Relaxed structures from a DFT study of Be on Ga's site next to a vacancy of O in Ga2O3 (C2/m)

They can include metastable forms and reference structures, such as a clean host or a free molecule. Learned potentials proposed many of the starting structures, and made any amorphous part.

A periodic cell (BeGa67O101, charge -1), relaxed in HSE06:
169
Lattice="-3.3507 -4.5598 -11.2842 -1.3888 -12.1593 5.641 -10.8679 6.0797 -5.6454" pbc="T T T"
Ga -13.516 1.524 -15.268
O -13.047 -4.566 -13.498
O -13.065 -1.522 -13.489
O -13.06 1.52 -13.497
Ga -10.162 -2.976 -12.942
Ga -10.151 0.134 -12.944
O -9.192 -4.518 -12.654
O -9.198 -1.436 -12.657
Ga -13.404 -6.085 -12.342
Ga -13.374 -3.052 -12.327
Ga -13.371 0.008 -12.327
O -11.522 -6.075 -11.665
O -5.392 -4.558 -11.65
O -11.501 0.016 -11.651
O -11.505 -3.031 -11.644
O -13.586 -7.601 -10.947
O -7.435 -6.083 -10.915
O -13.571 -4.559 -10.929
O -7.442 -3.04 -10.914
O -13.56 -1.525 -10.918
Ga -11.684 -10.612 -10.23
Ga -11.709 -7.601 -10.245
Ga -5.549 -6.078 -10.241
Ga -11.685 -4.588 -10.217
Ga -5.555 -3.036 -10.241
Ga -11.673 -1.537 -10.226
Ga -11.677 1.523 -10.246
O -9.792 -7.603 -9.926
O -3.636 -6.079 -9.914
O -9.762 -4.584 -9.912
O -9.763 -1.545 -9.903
O -9.779 1.497 -9.895
Ga -8.785 -9.102 -9.624
Ga -8.787 -6.102 -9.624
Ga -8.778 -3.066 -9.609
Ga -8.783 -0.016 -9.618
O -12.005 -12.13 -9.079
O -12.031 -9.111 -9.096
O -5.864 -7.6 -9.071
O -12.032 -6.092 -9.093
O -5.887 -4.564 -9.08
O -12.006 -3.069 -9.074
O -5.887 -1.525 -9.077
O -12.013 -0.018 -9.08
O -12.016 3.036 -9.072
O -8.313 -8.981 -7.853
O -8.315 -6.22 -7.852
O -8.359 -12.075 -7.831
O -8.357 -3.123 -7.828
O -8.341 -0.039 -7.838
Ga -5.438 -10.646 -7.31
Ga -11.51 -8.826 -7.298
Ga -5.329 -7.603 -7.308
Ga -11.508 -6.373 -7.297
Ga -5.426 -4.557 -7.304
Ga -11.542 -3.17 -7.299
Ga -5.423 -1.522 -7.302
Ga -11.551 -0.06 -7.308
Ga -11.553 3.01 -7.306
Be -7.995 -7.6 -7.172
O -4.448 -12.166 -7.033
O -10.593 -10.466 -7.035
O -4.41 -9.147 -7.023
O -4.409 -6.063 -7.018
O -10.594 -4.73 -7.034
O -4.434 -3.042 -7.019
O -10.587 -1.6 -7.014
O -10.581 1.479 -7.004
O -10.581 4.543 -7.016
Ga -8.677 -13.62 -6.684
Ga -8.695 -10.516 -6.667
Ga -8.692 -4.681 -6.669
Ga -2.516 -3.04 -6.688
Ga -8.672 -1.575 -6.686
Ga -8.664 1.498 -6.692
O -6.784 -7.601 -6.129
O -6.782 -13.672 -6.015
O -6.773 -10.636 -6.023
O -12.921 -9.125 -5.99
O -12.926 -6.072 -5.997
O -6.769 -4.563 -6.024
O -6.776 -1.527 -6.014
O -6.775 1.519 -6.008
O -8.832 -12.174 -5.268
O -2.705 -4.573 -5.271
O -8.83 -3.023 -5.272
O -2.713 -1.521 -5.277
O -8.826 0.001 -5.276
O -8.823 3.042 -5.275
O -8.806 -9.241 -5.207
O -8.805 -5.955 -5.209
Ga -6.949 -12.153 -4.602
Ga -6.984 -9.122 -4.617
Ga -13.076 -7.606 -4.615
Ga -6.983 -6.068 -4.617
Ga -6.946 -3.036 -4.604
Ga -6.942 0.013 -4.596
Ga -6.936 3.063 -4.592
O -11.138 -7.606 -4.354
O -5.031 -15.199 -4.276
O -5.031 -12.161 -4.289
O -5.049 -9.108 -4.304
O -5.05 -6.084 -4.296
O -11.177 -4.551 -4.264
O -5.029 -3.03 -4.277
O -11.162 -1.515 -4.272
O -5.03 0.016 -4.263
O -11.154 1.523 -4.271
Ga -4.043 -13.677 -3.987
Ga -4.062 -10.629 -3.997
Ga -10.166 -9.136 -3.998
Ga -4.056 -7.596 -3.991
Ga -10.169 -6.075 -4.007
Ga -4.062 -4.563 -3.992
Ga -10.175 -3.041 -3.99
Ga -4.045 -1.51 -3.982
Ga -10.167 0.001 -3.983
Ga -10.162 3.042 -3.981
O -7.269 -7.595 -3.463
O -7.243 -10.656 -3.425
O -7.239 -4.534 -3.43
O -7.266 -1.503 -3.441
O -7.268 1.545 -3.435
O -3.594 -13.678 -2.213
O -3.617 -10.628 -2.219
O -9.742 -9.132 -2.205
O -3.601 -7.595 -2.214
O -9.741 -6.094 -2.217
O -3.604 -4.554 -2.212
O -9.718 -3.045 -2.216
O -3.597 -1.499 -2.202
O -3.605 1.561 -2.196
Ga -6.807 -10.642 -1.654
Ga -6.827 -7.59 -1.68
Ga -6.813 -4.538 -1.658
Ga -6.821 -1.488 -1.664
O -5.828 -12.164 -1.358
O -5.842 -9.107 -1.371
O -5.839 -6.071 -1.373
O -11.975 -4.567 -1.378
O -5.834 -3.011 -1.361
Ga -3.908 -12.156 -1.054
Ga -3.926 -9.117 -1.052
Ga -10.055 -7.606 -1.052
Ga -3.927 -6.076 -1.052
Ga -10.058 -4.569 -1.065
Ga -3.924 -3.027 -1.052
Ga -3.931 0.027 -1.044
O -2.036 -9.134 -0.373
O -8.166 -7.596 -0.375
O -2.037 -6.087 -0.371
O -8.173 -4.56 -0.385
O -2.035 -3.044 -0.366
O -4.101 -10.624 0.361
O -4.087 -7.593 0.361
O -10.223 -6.082 0.351
O -4.086 -4.551 0.363
Ga -2.205 -10.655 1.028
Ga -2.2 -7.606 1.037
Ga -2.197 -4.56 1.038
O -6.413 -9.096 1.374
O -6.409 -6.06 1.367
Ga -5.431 -10.621 1.664
Ga -5.424 -7.577 1.669
O -2.547 -12.171 2.208
O -2.557 -9.12 2.197
O -2.543 -6.076 2.198
Ga -2.085 -12.173 3.976
Ga -2.09 -9.126 3.97

A periodic cell (BeGa67O101, net moment 1 μB), relaxed in HSE06:
169
Lattice="-3.3507 -4.5598 -11.2842 -1.3888 -12.1593 5.641 -10.8679 6.0797 -5.6454" pbc="T T T"
Ga -13.526 1.526 -15.261
O -13.076 -4.555 -13.491
O -13.069 -1.512 -13.493
O -13.062 1.525 -13.49
Ga -10.165 -3.015 -12.966
Ga -10.176 0.056 -12.939
O -9.191 -4.545 -12.659
O -9.198 -1.486 -12.663
Ga -13.424 -6.077 -12.34
Ga -13.42 -3.028 -12.348
Ga -13.408 0.008 -12.332
O -11.51 -6.075 -11.674
O -11.517 -3.039 -11.669
O -5.393 -4.559 -11.647
O -11.52 0.006 -11.644
O -13.567 -7.576 -10.915
O -7.443 -6.079 -10.92
O -13.568 -4.582 -10.92
O -7.448 -3.037 -10.925
O -13.567 -1.53 -10.923
Ga -11.653 -7.628 -10.312
Ga -11.653 -4.525 -10.328
Ga -11.682 -10.64 -10.221
Ga -5.558 -6.078 -10.236
Ga -5.56 -3.035 -10.24
Ga -11.686 -1.519 -10.229
Ga -11.679 1.521 -10.238
O -9.771 -7.59 -9.902
O -3.644 -6.074 -9.911
O -9.776 -4.577 -9.905
O -9.775 -1.531 -9.924
O -9.771 1.512 -9.909
Ga -8.782 -9.119 -9.625
Ga -8.773 -6.083 -9.601
Ga -8.787 -3.048 -9.627
Ga -8.79 -0.011 -9.625
O -12.015 -12.155 -9.076
O -12.005 -9.087 -9.086
O -5.893 -7.601 -9.081
O -5.892 -4.553 -9.08
O -12.007 -3.076 -9.094
O -5.901 -1.516 -9.081
O -12.021 -0.009 -9.077
O -12.014 3.039 -9.08
O -8.345 -12.139 -7.849
O -8.368 -9.09 -7.841
O -8.276 -6.082 -7.842
O -8.37 -3.076 -7.846
O -8.346 -0.027 -7.849
Ga -5.451 -10.639 -7.306
Ga -11.564 -8.986 -7.305
Ga -5.454 -7.593 -7.301
Ga -5.443 -4.554 -7.302
Ga -11.563 -3.176 -7.311
Ga -5.422 -1.512 -7.308
Ga -11.559 -0.058 -7.302
Ga -11.559 3.015 -7.306
O -4.464 -12.161 -7.016
O -10.603 -10.56 -7.022
O -4.461 -9.117 -7.013
O -10.647 -7.424 -6.999
O -4.454 -6.077 -7.013
O -10.647 -4.738 -7.002
O -4.439 -3.037 -7.021
O -10.601 -1.603 -7.025
O -10.584 1.483 -7.013
O -10.575 4.543 -7.006
Ga -8.675 -13.668 -6.698
Ga -8.694 -10.617 -6.69
Ga -8.718 -7.572 -6.69
Be -11.402 -6.081 -6.74
Ga -8.717 -4.591 -6.692
Ga -2.525 -3.032 -6.687
Ga -8.687 -1.548 -6.694
Ga -8.669 1.499 -6.692
O -6.789 -13.676 -6.012
O -6.795 -10.63 -6.012
O -12.902 -9.104 -6.002
O -6.789 -7.599 -6
O -12.803 -6.082 -5.989
O -6.783 -4.557 -6.006
O -6.781 -1.53 -6.025
O -6.775 1.505 -6.016
O -8.843 -12.151 -5.286
O -8.847 -9.104 -5.283
O -8.828 -6.079 -5.264
O -2.697 -4.558 -5.277
O -8.842 -3.056 -5.288
O -2.683 -1.507 -5.289
O -8.835 -0.012 -5.286
O -8.828 3.035 -5.276
Ga -6.956 -12.153 -4.602
Ga -6.951 -9.112 -4.605
Ga -13.052 -7.591 -4.602
Ga -6.935 -6.082 -4.605
Ga -6.936 -3.05 -4.622
Ga -6.937 -0.006 -4.617
Ga -6.936 3.039 -4.598
O -5.034 -15.194 -4.271
O -5.042 -12.156 -4.277
O -5.034 -9.12 -4.271
O -5.025 -6.081 -4.27
O -5.021 -3.038 -4.276
O -11.157 -1.52 -4.266
O -5.025 -0.003 -4.28
O -11.159 1.523 -4.27
O -11.142 -7.6 -4.243
O -11.141 -4.568 -4.242
Ga -4.054 -13.674 -3.98
Ga -4.053 -10.639 -3.982
Ga -10.171 -9.13 -3.971
Ga -4.043 -7.603 -3.979
Ga -4.039 -4.559 -3.979
Ga -10.167 -3.038 -3.977
Ga -4.029 -1.518 -3.992
Ga -10.172 0.003 -3.985
Ga -10.175 3.045 -3.984
Ga -10.149 -6.085 -3.946
O -7.278 -1.526 -3.462
O -7.279 1.517 -3.451
O -7.289 -10.635 -3.441
O -7.284 -7.599 -3.434
O -7.279 -4.56 -3.444
O -3.554 -13.674 -2.217
O -3.553 -10.646 -2.219
O -9.718 -9.136 -2.196
O -3.581 -7.606 -2.206
O -9.7 -6.089 -2.179
O -3.589 -4.562 -2.203
O -9.719 -3.042 -2.198
O -3.595 -1.517 -2.209
O -3.597 1.528 -2.211
Ga -6.811 -10.651 -1.668
Ga -6.821 -7.609 -1.661
Ga -6.814 -4.563 -1.676
Ga -6.806 -1.514 -1.695
O -5.806 -12.161 -1.386
O -5.826 -9.128 -1.378
O -5.836 -6.085 -1.373
O -11.97 -4.567 -1.365
O -5.837 -3.039 -1.37
Ga -3.854 -12.16 -1.056
Ga -3.926 0.004 -1.051
Ga -3.911 -9.129 -1.049
Ga -10.053 -7.616 -1.034
Ga -3.922 -6.086 -1.047
Ga -10.063 -4.566 -1.046
Ga -3.922 -3.038 -1.047
O -2.032 -9.139 -0.36
O -8.163 -7.608 -0.358
O -2.036 -6.092 -0.36
O -8.161 -4.554 -0.373
O -2.037 -3.044 -0.364
O -4.072 -10.66 0.35
O -4.087 -7.609 0.36
O -10.213 -6.071 0.374
O -4.09 -4.563 0.363
Ga -2.183 -10.658 1.04
Ga -2.199 -7.609 1.042
Ga -2.202 -4.563 1.045
O -6.411 -9.126 1.362
O -6.418 -6.078 1.363
Ga -5.418 -10.646 1.647
Ga -5.431 -7.6 1.655
O -2.544 -12.165 2.216
O -2.54 -9.131 2.2
O -2.549 -6.082 2.202
Ga -2.084 -12.174 3.986
Ga -2.093 -9.128 3.976

A periodic cell (BeGa67O101, charge +1), relaxed in HSE06:
169
Lattice="-3.3507 -4.5598 -11.2842 -1.3888 -12.1593 5.641 -10.8679 6.0797 -5.6454" pbc="T T T"
Ga -13.523 1.534 -15.269
O -13.065 -4.562 -13.454
O -13.072 -1.486 -13.513
O -13.051 1.541 -13.5
Ga -10.129 -2.994 -13.01
Ga -10.178 0.064 -12.941
O -9.188 -1.469 -12.667
O -9.215 -4.542 -12.627
Ga -13.426 -2.986 -12.388
Ga -13.44 -6.075 -12.293
Ga -13.406 0.03 -12.344
O -11.51 -2.982 -11.735
O -5.4 -4.555 -11.645
O -11.523 0.019 -11.645
O -11.478 -6.078 -11.538
O -13.508 -7.548 -10.859
O -7.458 -6.077 -10.914
O -13.509 -4.613 -10.86
O -7.461 -3.042 -10.916
O -13.559 -1.533 -10.932
Ga -11.601 -7.777 -10.455
Ga -11.606 -4.375 -10.458
Ga -11.684 -10.688 -10.225
Ga -5.559 -6.073 -10.233
Ga -5.562 -3.031 -10.235
Ga -11.691 -1.466 -10.225
Ga -11.677 1.541 -10.242
O -9.812 -7.584 -9.879
O -3.643 -6.062 -9.923
O -9.818 -4.579 -9.876
O -9.782 -1.527 -9.93
O -9.771 1.511 -9.914
Ga -8.789 -9.121 -9.625
Ga -8.783 -6.08 -9.605
Ga -8.796 -3.043 -9.621
Ga -8.787 -0.01 -9.626
O -12.023 -12.174 -9.077
O -11.986 -9.088 -9.12
O -5.886 -7.597 -9.081
O -5.89 -4.548 -9.081
O -11.989 -3.067 -9.119
O -5.899 -1.512 -9.079
O -12.031 0.015 -9.07
O -12.018 3.049 -9.079
O -8.34 -12.132 -7.853
O -8.287 -6.08 -7.854
O -8.374 -9.083 -7.849
O -8.383 -3.076 -7.843
O -8.352 -0.034 -7.847
Ga -5.446 -13.683 -7.303
Ga -5.452 -10.637 -7.304
Ga -11.571 -8.98 -7.32
Ga -5.447 -7.588 -7.303
Ga -5.438 -4.547 -7.304
Ga -11.567 -3.171 -7.318
Ga -5.423 -1.509 -7.304
Ga -11.559 -0.048 -7.295
Ga -11.561 3.019 -7.305
O -4.462 -12.158 -6.992
O -10.608 -10.551 -7.038
O -4.455 -9.117 -7.006
O -10.662 -7.412 -7.023
O -4.449 -6.07 -7.015
O -10.66 -4.739 -7.011
O -4.434 -3.03 -7.022
O -10.61 -1.599 -7.027
O -10.584 1.49 -7.007
O -10.575 4.546 -7.008
Ga -8.671 -13.657 -6.698
Ga -8.696 -10.613 -6.693
Ga -8.725 -7.571 -6.698
Be -11.395 -6.077 -6.691
Ga -8.721 -4.591 -6.694
Ga -2.522 -3.022 -6.687
Ga -8.698 -1.548 -6.686
Ga -8.669 1.495 -6.698
O -6.792 -13.677 -6.009
O -6.795 -10.626 -6.013
O -12.9 -9.098 -6.008
O -6.787 -7.598 -6.009
O -12.799 -6.075 -5.969
O -6.786 -4.557 -6.016
O -6.782 -1.532 -6.013
O -6.775 1.501 -6.024
O -8.841 -12.148 -5.287
O -8.848 -9.101 -5.295
O -8.833 -6.082 -5.283
O -2.696 -4.55 -5.282
O -8.844 -3.054 -5.281
O -2.685 -1.502 -5.284
O -8.835 -0.018 -5.278
O -8.827 3.036 -5.29
Ga -6.951 -12.15 -4.601
Ga -6.947 -9.114 -4.612
Ga -13.054 -7.583 -4.595
Ga -6.928 -6.09 -4.628
Ga -6.938 -3.049 -4.626
Ga -6.939 -0.016 -4.619
Ga -6.931 3.028 -4.618
O -5.027 -15.183 -4.277
O -5.028 -12.154 -4.278
O -5.022 -9.123 -4.278
O -11.142 -7.601 -4.258
O -5.019 -6.082 -4.274
O -5.027 -3.039 -4.268
O -5.031 -0.004 -4.27
O -11.152 1.52 -4.253
O -11.13 -4.561 -4.227
O -11.149 -1.517 -4.243
Ga -4.047 -13.672 -3.965
Ga -4.046 -10.635 -3.965
Ga -10.171 -9.131 -3.982
Ga -4.037 -7.603 -3.981
Ga -10.147 -6.09 -3.96
Ga -4.035 -4.558 -3.984
Ga -10.156 -3.031 -3.956
Ga -4.032 -1.519 -3.988
Ga -10.161 0.003 -3.964
Ga -10.177 3.055 -4.006
O -7.283 -4.57 -3.468
O -7.284 1.514 -3.469
O -7.283 -10.634 -3.445
O -7.279 -7.6 -3.445
O -7.292 -1.53 -3.432
O -3.526 -13.66 -2.211
O -3.524 -10.651 -2.212
O -9.715 -9.144 -2.209
O -3.561 -7.611 -2.211
O -9.701 -6.109 -2.196
O -3.604 -4.559 -2.2
O -9.71 -3.03 -2.162
O -3.616 -1.516 -2.199
O -3.618 1.528 -2.206
Ga -6.808 -10.653 -1.672
Ga -6.816 -7.621 -1.672
Ga -6.773 -4.589 -1.726
Ga -6.811 -1.517 -1.669
O -5.802 -12.161 -1.386
O -5.816 -9.134 -1.385
O -5.82 -6.105 -1.383
O -11.966 -4.561 -1.355
O -5.858 -3.047 -1.341
Ga -10.071 -4.601 -1.082
Ga -3.857 -12.155 -1.04
Ga -3.903 -9.128 -1.045
Ga -10.054 -7.633 -1.05
Ga -3.911 -6.093 -1.049
Ga -3.924 -3.04 -1.041
Ga -3.931 0.008 -1.044
O -2.025 -9.135 -0.356
O -8.16 -7.619 -0.367
O -2.036 -6.083 -0.353
O -8.151 -4.613 -0.445
O -2.04 -3.04 -0.361
O -4.069 -10.656 0.354
O -4.081 -7.607 0.36
O -10.206 -6.064 0.363
O -4.099 -4.552 0.369
Ga -2.192 -7.606 1.046
Ga -2.199 -4.56 1.049
Ga -2.178 -10.651 1.05
O -6.41 -9.125 1.359
O -6.422 -6.08 1.35
Ga -5.418 -10.646 1.645
Ga -5.427 -7.601 1.652
O -2.545 -12.156 2.226
O -2.535 -9.125 2.207
O -2.545 -6.08 2.206
Ga -2.087 -12.172 3.994

A periodic cell (BeGa67O101, net moment 1 μB), relaxed in HSE06:
169
Lattice="-3.3507 -4.5598 -11.2842 -1.3888 -12.1593 5.641 -10.8679 6.0797 -5.6454" pbc="T T T"
Ga -13.511 1.525 -15.264
O -13.043 -4.565 -13.494
O -13.051 -1.517 -13.491
O -13.036 1.536 -13.492
Ga -10.161 -3.005 -12.949
Ga -10.155 0.066 -12.949
O -9.187 -4.536 -12.651
O -9.191 -1.473 -12.656
Ga -13.407 -6.082 -12.344
Ga -13.372 -3.047 -12.331
Ga -13.364 0.011 -12.331
O -11.515 -6.079 -11.659
O -5.39 -4.558 -11.646
O -11.502 -3.039 -11.645
O -11.499 0.014 -11.647
O -13.576 -7.603 -10.941
O -7.435 -6.085 -10.912
O -13.56 -4.567 -10.919
O -7.442 -3.044 -10.914
O -13.554 -1.523 -10.919
Ga -11.67 -10.639 -10.263
Ga -11.688 -7.603 -10.296
Ga -5.546 -6.078 -10.237
Ga -11.674 -4.568 -10.245
Ga -5.555 -3.038 -10.237
Ga -11.674 -1.535 -10.224
Ga -11.68 1.505 -10.218
O -9.797 -7.603 -9.911
O -3.631 -6.076 -9.911
O -9.767 -4.584 -9.905
O -9.767 -1.541 -9.902
O -9.784 1.5 -9.904
Ga -8.782 -9.104 -9.624
Ga -8.784 -6.101 -9.624
Ga -8.778 -3.062 -9.61
Ga -8.781 -0.014 -9.62
O -12.003 -12.137 -9.086
O -12.024 -9.097 -9.106
O -5.868 -7.596 -9.063
O -12.025 -6.112 -9.099
O -5.891 -4.565 -9.077
O -12.009 -3.068 -9.073
O -5.894 -1.526 -9.079
O -12.022 -0.02 -9.07
O -12.002 3.038 -9.075
O -8.362 -12.082 -7.83
O -8.347 -8.98 -7.843
O -8.351 -6.222 -7.842
O -8.361 -3.117 -7.827
O -8.337 -0.032 -7.841
Ga -5.44 -13.677 -7.303
Ga -5.43 -10.639 -7.306
Ga -11.632 -9.027 -7.33
Ga -5.321 -7.597 -7.304
Ga -11.627 -6.176 -7.325
Ga -5.428 -4.558 -7.305
Ga -11.55 -3.107 -7.298
Ga -5.441 -1.521 -7.306
Ga -11.556 -0.036 -7.297
Ga -11.554 3.021 -7.298
Be -7.998 -7.6 -7.168
O -4.444 -12.16 -7.025
O -10.6 -10.525 -7.034
O -4.403 -9.141 -7.017
O -4.397 -6.055 -7.018
O -10.601 -4.674 -7.03
O -4.444 -3.037 -7.02
O -10.583 -1.568 -7.009
O -10.58 1.494 -7.006
O -10.579 4.552 -7.027
Ga -8.669 -13.631 -6.682
Ga -8.681 -10.53 -6.663
Ga -8.68 -4.668 -6.664
Ga -2.548 -3.034 -6.68
Ga -8.669 -1.565 -6.684
Ga -8.663 1.503 -6.697
O -6.783 -7.598 -6.133
O -6.781 -13.672 -6.008
O -6.769 -10.635 -6.023
O -12.916 -9.1 -6
O -12.921 -6.093 -6.004
O -6.767 -4.565 -6.025
O -6.779 -1.527 -6.011
O -6.776 1.523 -6.01
O -8.833 -12.174 -5.273
O -2.691 -4.555 -5.268
O -8.832 -3.024 -5.274
O -2.706 -1.519 -5.272
O -8.826 0.003 -5.278
O -8.82 3.047 -5.282
O -8.809 -9.246 -5.217
O -8.809 -5.95 -5.215
Ga -6.948 -12.155 -4.6
Ga -6.982 -9.125 -4.62
Ga -13.074 -7.602 -4.588
Ga -6.981 -6.073 -4.622
Ga -6.946 -3.039 -4.603
Ga -6.944 0.008 -4.598
Ga -6.934 3.05 -4.6
O -11.127 -7.603 -4.419
O -5.029 -15.2 -4.269
O -5.029 -12.162 -4.281
O -5.045 -9.112 -4.299
O -5.044 -6.086 -4.3
O -11.181 -4.549 -4.267
O -5.027 -3.033 -4.279
O -11.164 -1.513 -4.266
O -5.03 0.013 -4.266
O -11.152 1.525 -4.267
Ga -4.041 -13.678 -3.985
Ga -4.059 -10.631 -3.991
Ga -10.165 -9.135 -4.006
Ga -4.051 -7.599 -3.991
Ga -10.168 -6.072 -4.01
Ga -4.061 -4.565 -3.989
Ga -10.173 -3.039 -3.988
Ga -4.05 -1.512 -3.976
Ga -10.165 0.002 -3.982
Ga -10.156 3.043 -3.983
O -7.269 -7.598 -3.469
O -7.246 -10.656 -3.429
O -7.239 -4.54 -3.433
O -7.268 -1.509 -3.441
O -7.271 1.537 -3.438
O -3.582 -13.677 -2.207
O -3.596 -10.642 -2.212
O -9.746 -9.126 -2.214
O -3.592 -7.599 -2.213
O -9.747 -6.094 -2.22
O -3.597 -4.556 -2.211
O -9.715 -3.045 -2.213
O -3.59 -1.504 -2.201
O -3.594 1.552 -2.196
Ga -6.815 -10.64 -1.659
Ga -6.817 -7.597 -1.689
Ga -6.804 -4.548 -1.666
Ga -6.815 -1.501 -1.67
O -5.84 -12.166 -1.361
O -5.834 -9.115 -1.373
O -5.834 -6.079 -1.372
O -11.976 -4.559 -1.375
O -5.833 -3.021 -1.354
Ga -3.922 -9.118 -1.053
Ga -10.055 -7.608 -1.057
Ga -3.923 -6.078 -1.051
Ga -10.063 -4.569 -1.069
Ga -3.941 -12.16 -1.045
Ga -3.921 -3.031 -1.048
Ga -3.927 0.022 -1.041
O -2.037 -9.132 -0.365
O -8.16 -7.596 -0.383
O -2.038 -6.082 -0.363
O -8.166 -4.565 -0.384
O -2.034 -3.041 -0.361
O -4.089 -10.641 0.365
O -4.086 -7.595 0.363
O -10.213 -6.076 0.356
O -4.085 -4.55 0.367
Ga -2.203 -7.592 1.048
Ga -2.196 -4.555 1.046
Ga -2.209 -10.627 1.058
O -6.41 -9.102 1.371
O -6.412 -6.061 1.372
Ga -5.432 -10.626 1.667
Ga -5.423 -7.581 1.67
O -2.533 -12.163 2.206
O -2.563 -9.106 2.21
O -2.547 -6.067 2.206
Ga -2.086 -12.164 3.984

A periodic cell (BeGa67O101, charge -1), relaxed in HSE06:
169
Lattice="-3.3507 -4.5598 -11.2842 -1.3888 -12.1593 5.641 -10.8679 6.0797 -5.6454" pbc="T T T"
Ga -13.533 1.524 -15.263
O -13.085 -4.546 -13.513
O -13.09 -1.507 -13.5
O -13.074 1.526 -13.492
Ga -10.175 0.058 -12.953
Ga -10.183 -3.011 -12.947
O -9.177 -4.536 -12.687
O -9.186 -1.478 -12.68
Ga -13.373 -6.077 -12.348
Ga -13.374 -3.048 -12.324
Ga -13.404 -0.001 -12.332
O -11.527 -6.068 -11.761
O -5.392 -4.556 -11.655
O -11.526 -2.962 -11.69
O -11.519 0.026 -11.662
O -13.57 -7.586 -10.911
O -7.433 -6.08 -10.929
O -13.571 -4.572 -10.919
O -7.447 -3.036 -10.933
O -13.574 -1.52 -10.917
Ga -11.677 -1.598 -10.258
Ga -11.678 -10.564 -10.243
Ga -5.56 -6.079 -10.243
Ga -5.567 -3.037 -10.248
Ga -11.68 1.491 -10.246
Ga -11.738 -7.344 -9.98
Ga -11.735 -4.82 -10.001
O -9.771 -7.577 -9.915
O -3.653 -6.074 -9.917
O -9.772 -4.59 -9.922
O -9.769 -1.539 -9.926
O -9.769 1.506 -9.914
Ga -8.8 -9.099 -9.636
Ga -8.764 -6.083 -9.609
Ga -8.803 -3.068 -9.642
Ga -8.791 -0.019 -9.632
O -12.001 -12.115 -9.093
O -12.001 -9.036 -9.06
O -5.89 -7.602 -9.08
O -5.899 -4.555 -9.084
O -12 -3.129 -9.073
O -5.905 -1.516 -9.087
O -12.007 -0.051 -9.098
O -12.012 3.023 -9.088
O -8.335 -12.135 -7.856
O -8.374 -3.078 -7.855
O -8.346 -0.027 -7.856
O -8.369 -9.084 -7.849
O -8.269 -6.08 -7.843
Ga -5.424 -10.64 -7.304
Ga -11.553 -8.994 -7.282
Ga -5.44 -7.601 -7.3
Ga -5.447 -4.555 -7.306
Ga -11.555 -3.17 -7.294
Ga -5.424 -1.511 -7.315
Ga -11.565 -0.065 -7.319
Ga -11.563 3.009 -7.312
O -4.442 -12.163 -7.017
O -10.592 -10.563 -7.017
O -4.445 -9.117 -7.008
O -10.637 -7.426 -6.988
O -4.457 -6.074 -7.013
O -10.64 -4.737 -6.993
O -4.444 -3.037 -7.025
O -10.595 -1.6 -7.022
O -10.588 1.476 -7.026
O -10.58 4.536 -7.008
Be -11.405 -6.081 -6.759
Ga -8.672 -13.666 -6.708
Ga -8.682 -10.614 -6.7
Ga -8.708 -7.568 -6.693
Ga -8.71 -4.589 -6.694
Ga -2.528 -3.035 -6.693
Ga -8.679 -1.549 -6.701
Ga -8.671 1.498 -6.692
O -6.784 -13.673 -6.019
O -6.787 -10.627 -6.019
O -12.906 -9.105 -6.002
O -6.785 -7.599 -6.002
O -12.806 -6.085 -6.001
O -6.784 -4.555 -6.006
O -6.783 -1.529 -6.035
O -6.777 1.504 -6.022
O -8.838 -12.15 -5.29
O -8.844 -9.105 -5.284
O -8.825 -6.079 -5.261
O -2.7 -4.559 -5.278
O -8.841 -3.055 -5.291
O -2.684 -1.507 -5.295
O -8.836 -0.008 -5.292
O -8.834 3.034 -5.275
Ga -6.959 -12.152 -4.609
Ga -6.951 -9.107 -4.607
Ga -13.054 -7.602 -4.606
Ga -6.938 -6.075 -4.595
Ga -6.936 -3.045 -4.615
Ga -6.937 0.009 -4.613
Ga -6.938 3.065 -4.596
O -5.048 -15.198 -4.27
O -5.054 -12.155 -4.277
O -5.042 -9.114 -4.267
O -11.145 -7.608 -4.252
O -5.028 -6.079 -4.269
O -11.146 -4.573 -4.26
O -5.016 -3.036 -4.288
O -11.159 -1.523 -4.281
O -5.019 0.003 -4.295
O -11.166 1.524 -4.293
Ga -4.064 -13.677 -4
Ga -4.059 -10.637 -4.002
Ga -10.172 -9.136 -3.973
Ga -4.043 -7.6 -3.981
Ga -4.04 -4.558 -3.981
Ga -10.172 -3.043 -3.983
Ga -4.031 -1.514 -3.998
Ga -10.181 0.005 -3.997
Ga -10.184 3.044 -3.985
Ga -10.156 -6.089 -3.948
O -7.258 -1.517 -3.476
O -7.265 1.534 -3.453
O -7.292 -10.633 -3.445
O -7.285 -7.597 -3.434
O -7.269 -4.554 -3.439
O -3.573 -13.678 -2.228
O -3.567 -10.646 -2.23
O -9.726 -9.14 -2.199
O -3.579 -7.608 -2.208
O -9.725 -6.097 -2.183
O -3.574 -4.565 -2.209
O -9.726 -3.052 -2.215
O -3.582 -1.516 -2.219
O -3.581 1.533 -2.221
Ga -6.814 -10.648 -1.671
Ga -6.823 -7.602 -1.658
Ga -6.812 -1.508 -1.69
Ga -6.835 -4.558 -1.649
O -5.809 -12.16 -1.392
O -5.827 -9.126 -1.382
O -5.827 -6.084 -1.382
O -11.955 -4.568 -1.361
O -5.825 -3.039 -1.394
Ga -3.854 -12.162 -1.069
Ga -3.913 -9.131 -1.056
Ga -3.923 -6.085 -1.051
Ga -3.927 -3.038 -1.057
Ga -3.927 0.008 -1.064
Ga -10.053 -7.611 -1.032
Ga -10.021 -4.549 -1.019
O -2.036 -9.141 -0.359
O -8.166 -7.626 -0.369
O -2.038 -6.097 -0.369
O -8.173 -4.632 -0.388
O -2.04 -3.047 -0.371
O -4.071 -10.66 0.346
O -4.086 -7.609 0.361
O -10.224 -6.081 0.382
O -4.09 -4.563 0.361
Ga -2.186 -10.663 1.038
Ga -2.201 -7.611 1.043
Ga -2.208 -4.563 1.041
O -6.407 -9.117 1.355
O -6.415 -6.069 1.365
Ga -5.421 -10.638 1.642
Ga -5.434 -7.59 1.652
O -2.536 -12.171 2.213
O -2.532 -9.134 2.202
O -2.538 -6.084 2.203
Ga -2.071 -12.17 3.986
Ga -2.071 -9.128 3.979
